With PET-OMAD-S (machine-learned potential), we obtain for a neutral Ga-on-Au antisite in SnGaAuZr (Pmmm) (supercell size: 32 atoms, reference: pure elements) an energy of formation of 0.3 eV.
Calculations on NiCo₃Mo₂Si₆ (Pm) with GGA-PBEsol yield a D(E) averaged from about 0.4 eV below to about 0.4 eV above EF of 0.448 states/eV per atom and a mixing enthalpy with respect to R3m MoNi₂Si₃ and R3m MoCo₂Si₃ of 7.830 meV per atom.
Calculations on a (100) slab of IrSiTe (P2₁/c) (17.3 Å thick film) with HSE yield a specific surface energy of 0.9 J/m².
Calculations on a neutral Mo-on-W antisite (site 2 of 3) in Mo₅W₇ (Cmmm) (24 atoms/cell) with HSE yield a D(E) averaged from about 0.4 eV below to about 0.4 eV above EF of 0.408 states/eV per atom.
Calculations on a (110) slab of laurionite-type SrHOI (9.2 Å thick film) with GGA-PBEsol yield an E_vac − E_CBM of 2.3 eV.
Calculations on Y₂SeSTe (Imm2) with HSE yield a calculated energy band gap of 2.4 eV.
With MACE-MPA-0 (machine-learned potential), we obtain for ZrLa₂CaO₆ (R3̄) a volume of 15 A^3/atom.
With r²SCAN, we obtain for Fe₄Mn₃ (I4mm) (remark: doubtful: it includes the strain energy of another functional's geometry) an E_form of 0.4 eV atom⁻¹.
With PET-OMat-S+D3(BJ) (machine-learned potential), we obtain for La₈Te₁₁S (C2) an incompressibility of 29 GPa.
Calculations on a (112̄0) slab of SrLiP (P6̄m2) (10.6 Å thick film) with LDA yield an E_vac − E_CBM of 2.9 eV.
Calculations on a (101̄0) slab of CuAu₅ (P6̄2m) (4.2 Å thick film) with r2SCAN+SOC yield a specific surface energy of 1.2 J/m².
Calculations on PbGeGa₂F₁₀ (C2) with LDA yield a CBM effective mass of 0.62 m₀.
Calculations on a film with its surfaces parallel to the (0001) planes of Sn₂V (t ≈ 7 Å, outermost Sn atoms replaced with Pb) with GGA-PBEsol yield a magnetic moment of 0.9 μ_B/atom.
Calculations on SnGe4Se4Te (R3m) with HISS yield a CBM effective mass of 0.21 m₀.
Calculations on a neutral Mn vacancy in Nb2Mn3Ir (P63/mmc) (36-atom cell) with GGA-PBEsol (remark: doubtful) yield a total spin magnetic moment of the cell of 0.000 μB and a maximum spin magnetic moment on a single atom of 0.000 μB.
Calculations on Ga substituting for Mg in Ca2MgAg4Al3 (P-4m2) (1 in 4) with AM05 yield a D(E) averaged from about 0.4 eV below to about 0.4 eV above EF of 0.506 states/eV per atom.
With HSE, we obtain for a (110) slab of B19 IrW (Pmma) (5.9 Å thick film) a D(E) averaged from about 0.2 eV below to about 0.2 eV above EF of 0.521 states/eV per atom.
With PET-MAD-S 1.6 (machine-learned potential), we obtain for GaPtZr (P6̄2m) a volume of 18 A^3/atom.
Calculations on Nb-site Hf in β-Nb₂C (sublattice concentration 1/18) with MS1 (remark: doubtful: it includes the strain energy of another functional's geometry) yield a substitution energy of 0.0 eV.
With AM05, we obtain for BiHgBaRb (F4̄3m) a calculated largest eigenvalue gap in the neighborhood of the Fermi level of 0.709 eV and a calculated occupied-unoccupied gap of 0.709 eV.
With optB88-vdW, we obtain for a two-dimensional crystal of Pt₄HfS₄Se₆ (Cm) (2-layer) (remark: doubtful) an E_vac − E_VBM of 5.4 eV.
With r²SCAN, we obtain for Ir₄ZrHf (F4̄3m) a D(E) averaged from about 0.4 eV below to about 0.4 eV above EF of 0.910 states/eV per atom, a G_Hill of 135.6 GPa, a Hill-averaged Young's modulus of 348.5 GPa, a c11 of 414.7 GPa, a c12 of 198.4 GPa and a c44 of 157.7 GPa.
Calculations on Si-site Bi in HfCaSiO₅ (C2/c) (sublattice concentration 1/4) with HSE yield a calculated largest eigenvalue gap in the neighborhood of the Fermi level of 2.657 eV, a calculated occupied-unoccupied gap of 1.477 eV, a total spin magnetic moment of the cell of 1 μB and a maximum spin magnetic moment on a single atom of 0.273 μB.
Calculations on SnAu₃Cu₂ (P1) with r²SCAN yield a crystal density of 13.89 g/cm³, a mean NN distance of 2.655 angstrom, an a-axis lattice constant of 5.117 angstrom, a lattice constant b of 5.133 angstrom, a lattice parameter c of 5.213 angstrom and an avg. distance from Au to its 12 NNs of 2.930 angstrom.
Calculations on SbAs2Se6 (C2/c) with GGA-PBEsol yield an E_form of -0.1 eV atom⁻¹.
With SCAN, we obtain for Sn-site Tl in a sheet of SnPS₃ (25% Tl-doped) a total spin magnetic moment of the cell of 1 μB and a maximum spin magnetic moment on a single atom of 0.223 μB.
With HSE, we obtain for a (100) slab of SnCa₂S₄ (Pbam) (17.6 Å thick film) a mean NN distance of 2.604 angstrom, a film thickness measured between the outermost atomic centers of 17.32 angstrom and a shortest interatomic distance of 2.426 angstrom.
With HSE, we obtain for a (100) slab of Cu₂CsCl₂I (P2₁/m) (14.1 Å thick film) an E_vac − E_VBM of 5.4 eV.
Calculations on Au₂Ni (I4/mmm) with EAM (force field) yield a lowest q = 0 optical phonon frequency ν_opt (minus sign if imaginary) of 75.93 cm⁻¹.
Calculations on VSe₂N₃Cl₂ (P1̄) with r2SCAN+D3(BJ) yield a volume of 19 A^3/atom.
With LDA, we obtain for a (101) slab of Cu₄Ni₂Sc (I4/mmm) (7.4 Å thick film) a D(E) averaged from about 0.2 eV below to about 0.2 eV above EF of 0.688 states/eV per atom.
Calculations on O-site H (site 1 of 3) in Zr₃Sr₂O₈ (C2/m) (sublattice concentration 1/16) with HSE yield a calculated largest eigenvalue gap in the neighborhood of the Fermi level of 4.306 eV, a calculated occupied-unoccupied gap of 0.809 eV, a total spin magnetic moment of the cell of 1 μB and a maximum spin magnetic moment on a single atom of 0.222 μB.